DFT results

- gas-phase reaction RuCpEt(CO)2 + H2 → RuCpH(CO)2 + C2H6: transition-state theory on PBE0-D3(BJ) (remark: not checked against measurements; oxidative addition wasn't searched) log10 of the rate per molecule in s⁻¹ under 100 Pa of the co-reactant (200 °C) -16.0, log10 of the rate per molecule in s⁻¹ under 100 Pa of the co-reactant (300 °C) -12.5, log10 of the rate per molecule in s⁻¹ under 100 Pa of the co-reactant (400 °C) -10.0
- Ge (germanium) (space group P63/mmc, hexagonal), 1/3[-12-10](10-10) slip, between atomic planes 1.15 Å apart, between its closer planes: HSE06 on r²SCAN geometries (remark: not checked against measurements; the cell has little or no gap) unstable stacking fault energy (also relaxed sideways) 1841 mJ/m²
- breaking of the Si-N bond by HF2⁻(aq) in SiN_x modeled as the cluster Si(NH2)2F-NHSiH3, 2 further explicit waters, etchant at 1 mol/L, associative path: ωB97M-V/SMD//B3LYP-D4 (remark: this method missed its lab check; the change with temperature is unreliable; probably overstates the barrier, as another protonated group would leave first; ωB97M-V's Si-N barriers are far below those from measured etch rates) Gibbs energy barrier at 80 °C (largest rise from the reactants or any minimum reached first) 57.7 kJ/mol, log10 of the Eyring rate per bond in s⁻¹ (80 °C, 1 mol/L of etchant) 4.3
- molecular O2 at an interstitial site in a-In-Zn-O (In:Zn atomic ratio 1:5), at a site beside a void where it rests at charge -1 as a superoxide ion, with O bonded to Zn at 2.11 Å, Zn at 2.12 Å, and O bonded to Zn at 2.22 Å: DD-PBE0 (remark: a learned potential made the glass; not checked against measurements, and a related check on crystals missed; one site in one model) transition level below conduction band (-1/-2) 0.51 eV
- Lu6Ni2Sn (space group Immm), r2SCAN structure, axes a < b < c: r2SCAN product ρλ of resistivity and mean free path (constant mean free path, along a) 38.2 ×10⁻¹⁶ Ω m², product ρλ of resistivity and mean free path (constant mean free path, along b) 44.3 ×10⁻¹⁶ Ω m², product ρλ of resistivity and mean free path (constant mean free path, along c) 46.0 ×10⁻¹⁶ Ω m², product ρλ of resistivity and mean free path (constant mean free path, from the conductivity's mean over directions) 42.6 ×10⁻¹⁶ Ω m²
- hydroxylated α-Al2O3(0001) (15.3 bridging OH/nm²), surface O atom (bonded to 2 Al, and to Si of the adsorbate; 0.1 Å above the adsorbate-free surface's top heavy atom; one of 2 alike) beside the adsorbed product of the step O-H* + O-SiMe2(NMe2)* → (O)2SiMe2* + HNMe2 (earlier: SiMe2(NMe2)2 binds at O-H and loses NMe2 as HNMe2), coverage 0.73 per nm²: PBEsol ΔSCF on r²SCAN+rVV10 geometries (remark: its lab check passed, but had no case like this; the product may have lower forms) core-level O 1s binding energy (from the vacuum level of the adsorbate-free surface, calibrated to one measured line) 534.80 eV, core-level O 1s binding-energy shift (relative to the substrate's own line) 0.45 eV
- gas-phase SiH2Cl2 activation by Ru(dmbd)(CO)2 to form the oxidative addition product Ru(SiH2Cl)(dmbd)Cl(CO)2, dmbd: 2,3-dimethylbutadiene: ωB97X-D3(BJ) Si-Cl distance (broken bond, in the product) 2.82 Å, Si-Cl Mayer bond order (broken bond, in the product) 0.12, Ru-Si distance (new bond in the product) 2.36 Å, Ru-Si Mayer bond order (new bond in the product) 0.84, Ru-Cl distance (new bond in the product) 2.44 Å, Ru-Cl Mayer bond order (new bond in the product) 0.80
- InGaZnO4 in a low-density amorphous state at 5.24 g/cm³, O atom (bonded to 2 Ga and 1 Zn; 3.68 Å from the defect) at interstitial H (charge -1; as a hydroxyl; nearest metals Zn at 2.5 Å, In at 2.7 Å, In at 2.7 Å, Zn at 3.1 Å and In at 3.3 Å): r2SCAN (remark: not checked against measurements; a learned potential made the glass; it may ionize in a larger cell; metals trap two of the electrons, and in HSE06 such forms are almost never as stable as charge +1; includes a lasting rearrangement of the glass; without the cell's charged background, about 0.2 eV higher per unit of positive charge; with the core hole its sign may differ) initial-state O 1s binding-energy shift (relative to its element's mean in the defect-free film) 0.30 eV, initial-state O 1s binding-energy shift (relative to the same atom without the defect) 0.10 eV
- SrTiO3 (perovskite, 8 f.u.) with Ca-for-Ti substitution (×1) and O vacancy (×1), lowest arrangement found, stress-free, space group P1, pseudocubic axes a ≤ b ≤ c: PBEsol (remark: the same calculation in r2SCAN+rVV10 missed its lab check; the cell is polar, so this may be a frozen ferroelectric's response; omits the quantum motion that keeps real SrTiO3 non-polar) soft-mode frequency along a 122 cm-1, soft-mode frequency along b 38 cm-1, soft-mode frequency along c 139 cm-1, soft-mode share of the ionic permittivity along a 0.10, soft-mode share of the ionic permittivity along b 0.22, soft-mode share of the ionic permittivity along c 0.10
- Cu (space group Fm-3m), (7 5 -1) surface, unreconstructed, vicinal to (110): PBEsol (remark: not checked against measurements) surface energy 1.95 J/m²
- clean (110) surface of tungsten, N,N-dimethylaniline adsorbed, 1.13 nm² cell: RPBE//r²SCAN+rVV10 (remark: not checked against measurements) molecular adsorption energy (negative if bound) -1.00 eV
- Pd2Si (dipalladium silicide) (space group P-62m, hexagonal), point defect F_i, under 1 bar of F2, if no compound forms: RPBE on rescaled r²SCAN geometries (remark: not checked against measurements; beyond the dilute limit, so only a formal value) log10 of the solubility in F atoms per host atom (100 °C) 7.0, log10 of the solubility in F atoms per host atom (400 °C) 2.0, log10 of the solubility in F atoms per host atom (800 °C) -0.3